Calculated properties

clean Si(001)-2×1, reaction NH3(g) → NH2* + H* (dissociative adsorption) at facing atoms of two dimer rows (bare Si and bare Si), 2.36 nm² cell by r²SCAN+rVV10 (remark: not checked against measurements; the path was followed in a higher electronic state) -> relative energy of the product (non-interacting reactants taken as zero) -2.24 eV
amorphous HfO₂ film surface with an areal OH density of 6.7/nm², reaction [C2H3O2]* + HfCp2Me2 → Me* + [C2H3O2]Hf(C5H5)2Me* (HfCp2Me2 = bis(cyclopentadienyl)dimethylhafnium) at a full inhibitor layer of acetic acid (bound by AcOH + OH* → C2H3O2* + H2O; 6.7 per nm²), A = 1.19 nm² per cell by HSE06-D3(BJ)//r²SCAN+rVV10 (remark: not checked against measurements; one patch of a glass that a learned potential made) -> reaction energy from the separated reactants to the adsorbed products 0.96 eV
decomposition of surface-bound MoO(OH)Cl₂ to surface-bound MoO₂Cl₂ and hydrogen adatom on Mo(321) by optB88-vdW//rev-vdW-DF2 (remark: this method puts whole depositions too far uphill) -> ΔE_rxn (species adsorbed separately) -0.87 eV
the reaction SiI2CH3* → CH3* + SiI2* on Si-terminated Mo3Si(110) by r²SCAN+rVV10//rev-vdW-DF2 (remark: not checked against measurements) -> ΔE_rxn (species adsorbed separately) 0.50 eV
otherwise H-covered Ge(001)-2×1, reaction GaCl3(g) → GaCl2* + Cl* (dissociative adsorption) at the two atoms of one dimer (bare Ge and bare Ge), 2.56 nm² cell by RPBE//r²SCAN+rVV10 (remark: not checked against measurements) -> energy of the product at the best site found, relative to the separated reactants -1.21 eV
bond scission in Mo(HCl)(NH₂)Cl* to give Mo(NH₂)Cl* and HCl* on a β-Mo₂N(001) slab terminated by Mo and N atoms by r²SCAN+rVV10//rev-vdW-DF2 (remark: this method puts whole depositions too far uphill; the program warned about an electronic state) -> ΔE_rxn (species adsorbed separately) 0.04 eV
reaction CH₃C(C)CHC(CH₃)CHO* + O* → CH₃C(C)CHC(CH₃)CO* + OH* on the Ru(0001) surface by r²SCAN+rVV10//rev-vdW-DF2 (remark: not checked against measurements) -> ΔE_rxn (species adsorbed separately) 0.07 eV
COOH* → CO₂* + H* on the Al-terminated Al₃Ti(110) surface by rev-vdW-DF2 (remark: not checked against measurements) -> ΔE_rxn (species adsorbed separately) -0.42 eV
dissociation of Ir(acac)(CO)* into Ir(CO)* and acac* on the Ir(111) surface, acac: acetylacetonate by optB88-vdW//rev-vdW-DF2 (remark: this method puts whole depositions too far uphill) -> ΔE_rxn (species adsorbed separately) 0.47 eV
amorphous hydrogenated silicon nitride (SiN:H) with 20 atomic percent hydrogen (simulation cell Si₄₄N₆₂H₂₆), reaction Si-H + NH3 → Si-NH2 + H2 of one molecule with one Si-H bond, lowest among the bonds of this kind examined by r²SCAN on r²SCAN+rVV10 geometries (remark: the same calculation in r2SCAN+rVV10 missed its lab check on reaction energies; the glass is a bond-switching model) -> energy change on reaction (starting from the free gas and the empty glass, by-product lost to the gas phase, negative if energetically favoured) -0.75 eV
surface reaction SiBr₂N(CH₃)₂(ad) → N(CH₃)₂(ad) + SiBr₂(ad) on Si-terminated TiSi₂(021) (C49 phase, axis order a < c < b) by rev-vdW-DF2 (remark: not checked against measurements) -> ΔE_rxn (species adsorbed separately) -0.33 eV
methylated amorphous SiO₂ with 2.8 Si-CH₃/nm² and 1.4 OH/nm² (model of SiOCH), reaction O-H* + Ru(EtCp)2 → O-Ru(EtCp)* + EtCpH (Ru(EtCp)2 = bis(ethylcyclopentadienyl)ruthenium) at a full inhibitor layer of (dimethylamino)dimethyl(3,3,3-trifluoropropyl)silane (bound by SiMe2(C2H4CF3)(NMe2) + H* → SiC5H10F3* + C2H7N; 0.7 per nm²), A = 1.45 nm² per cell by optB88-vdW//r²SCAN+rVV10 (remark: not checked against measurements; includes a rearrangement of the surface; one patch of a glass that a learned potential made; the slab may have a lower form) -> reaction energy from the separated reactants to the adsorbed products 0.58 eV, ΔE_rxn (separated reactants → separated products) 2.13 eV